{"formula": "Sn3Si4C3Ge4", "sg": "R3m", "case": "at 2 GPa", "xc": "r2SCAN+rVV10", "volume change [%]": -2.905}
{"formula": "Ge2C", "sg": "P3m1", "xc": "DFT-PBEsol", "DOS near EF (about ±0.4 eV) [states/eV per atom]": 0.148}
{"formula": "IrAl2", "sg": "I4/mmm", "xc": "DFT-PBEsol", "DOS near EF (about ±0.2 eV) [states/eV per atom]": 0.338, "mean carrier speed at the Fermi energy [10⁵ m/s]": 5.348}
{"formula": "CeLiBi", "sg": "F-43m", "xc": "PET-OMat-S (machine-learned potential)", "ΔHf [eV per atom]": -0.4}